Calculated properties

DFT (r2SCAN) run on Ti5VC6 (#164) finished: electrical resistivity at 300 K = 47.9 μΩ·cm